DFT results

Y3In3TiS8 (space group R-3m), neutral H interstitial, 30-atom cell by DFT (r2SCAN) → largest displacement magnitude among host-lattice atoms 0.382 Å
cubic Ba2MgBiO6 (space group Fm-3m, cubic), neutral H at an interstitial site, 30-site supercell by DFT (r2SCAN) → largest displacement magnitude among host-lattice atoms 0.353 Å
trigonal MgAs2O6 (space group P-31m, trigonal), neutral vacant O site, 27-site supercell by DFT (r2SCAN) → largest displacement magnitude among host-lattice atoms 0.137 Å
rhombohedral InGa2AlO6 (space group R-3, rhombohedral), neutral native O interstitial, 40-site supercell by DFT (r2SCAN) → largest displacement magnitude among host-lattice atoms 1.470 Å
orthorhombic ordered HgS0.125Te0.875 (space group Fmm2, orthorhombic), neutral O at an interstitial site, 32-site supercell by DFT (r2SCAN) → largest displacement magnitude among host-lattice atoms 0.934 Å
triclinic AgGa4Al3 (space group P-1, triclinic), neutral vacant Ga site (12-fold site), 32-site supercell by DFT (PBEsol) (remark: doubtful: the cells may differ in a second way, such as a distortion that only some of them made, so their differences needn't come from the stated change) → largest displacement magnitude among host-lattice atoms 1.013 Å
Mg2Au (space group Pnma), neutral Mg interstitial, 24-atom cell by DFT (r2SCAN) → largest displacement magnitude among host-lattice atoms 1.647 Å
trigonal Hf8Ga2C3N3 (space group P-3m1, trigonal), neutral native C interstitial, 48-site supercell by DFT (r2SCAN) → largest displacement magnitude among host-lattice atoms 0.124 Å
monoclinic La3GeN (space group C2/m, monoclinic), neutral H at an interstitial site, 30-site supercell by DFT (r2SCAN) → largest displacement magnitude among host-lattice atoms 0.344 Å
rhombohedral GaAl6P4As3 (space group R3m, rhombohedral), neutral H at an interstitial site, 42-site supercell by DFT (r2SCAN) → largest displacement magnitude among host-lattice atoms 0.841 Å
orthorhombic NaSrTa2O6 (space group Cmmm, orthorhombic), neutral native O interstitial, 30-site supercell by DFT (r2SCAN) → largest displacement magnitude among host-lattice atoms 0.680 Å
tetragonal AgHg2InSe4 (space group I-42m, tetragonal), neutral H at an interstitial site, 32-site supercell by DFT (PBEsol) → largest displacement magnitude among host-lattice atoms 0.831 Å
rhombohedral RaSnF6 (space group R-3, rhombohedral), neutral Li at an interstitial site, 24-site supercell by hybrid DFT (HSE06) → largest displacement magnitude among host-lattice atoms 0.473 Å
6H-perovskite Ba3LaRu2O9, neutral Ag at an interstitial site, 30-site supercell by DFT (r2SCAN) → largest displacement magnitude among host-lattice atoms 0.506 Å
monoclinic ScIn2GaO6 (space group Cm, monoclinic), neutral native O interstitial, 30-site supercell by DFT (r2SCAN) → largest displacement magnitude among host-lattice atoms 0.782 Å
tetragonal Ti2TaFe (space group P4/mmm, tetragonal), neutral C at an interstitial site, 32-site supercell by DFT (r2SCAN) → largest displacement magnitude among host-lattice atoms 0.088 Å
SrRuGe3 (space group P63/mmc), neutral Ge interstitial, 30-atom cell by DFT (r2SCAN) → largest displacement magnitude among host-lattice atoms 1.123 Å
monoclinic Fe5Co7Pt2 (space group C2/m, monoclinic), neutral vacant Pt site, 28-site supercell by DFT (r2SCAN) → largest displacement magnitude among host-lattice atoms 0.305 Å
tetragonal Zn3GeSb4 (space group I-42m, tetragonal), neutral C at an interstitial site, 32-site supercell by DFT (r2SCAN) → largest displacement magnitude among host-lattice atoms 1.911 Å
hexagonal Mg14CrGa (space group P-6m2, hexagonal), neutral H at an interstitial site, 32-site supercell by DFT (PBEsol) → largest displacement magnitude among host-lattice atoms 0.045 Å
triclinic Pb7S4Se3 (space group P1, triclinic), neutral Se antisite on the Pb site (site 3 of 7), 28-site supercell by DFT (PBEsol) → largest displacement magnitude among host-lattice atoms 0.539 Å
trigonal NaSrCuF6 (space group P312, trigonal), neutral native Na interstitial, 27-site supercell by DFT (r2SCAN) → largest displacement magnitude among host-lattice atoms 0.417 Å
tetragonal CsNiC2N2Cl (space group I4/mmm, tetragonal), neutral native Ni interstitial, 28-site supercell by DFT (r2SCAN) → largest displacement magnitude among host-lattice atoms 0.593 Å
monoclinic Li2SnGeS4 (space group Cm, monoclinic), neutral native Sn interstitial, 32-site supercell by hybrid DFT (HSE06) → largest displacement magnitude among host-lattice atoms 1.346 Å
trigonal Au2CuSn3 (space group P312, trigonal), neutral native Sn interstitial, 36-site supercell by DFT (r2SCAN) → largest displacement magnitude among host-lattice atoms 2.752 Å
orthorhombic Y2Zn3Ge (space group Fmmm, orthorhombic), neutral Ne at an interstitial site, 36-site supercell by DFT (r2SCAN) → largest displacement magnitude among host-lattice atoms 0.589 Å
rhombohedral La2CoCuO6 (space group R-3, rhombohedral), neutral native O interstitial, 40-site supercell by DFT (PBEsol) → largest displacement magnitude among host-lattice atoms 0.630 Å
Ge11C (space group C2), neutral Ge interstitial, 24-atom cell by DFT (r2SCAN) → largest displacement magnitude among host-lattice atoms 1.026 Å
cubic Y6In2CO (space group Fm-3m, cubic), neutral native C interstitial, 30-site supercell by DFT (r2SCAN) → largest displacement magnitude among host-lattice atoms 0.086 Å
tetragonal CrRu2Zn (space group P4/mmm, tetragonal), neutral O at an interstitial site, 32-site supercell by DFT (r2SCAN) → largest displacement magnitude among host-lattice atoms 0.304 Å
triclinic Ba2AgCu (space group P-1, triclinic), neutral C at an interstitial site, 32-site supercell by DFT (r2SCAN) → largest displacement magnitude among host-lattice atoms 0.466 Å
monoclinic Ca3Pt7Al2 (space group C2/m, monoclinic), neutral vacant Ca site (16-fold site), 36-site supercell by DFT (r2SCAN) → largest displacement magnitude among host-lattice atoms 3.028 Å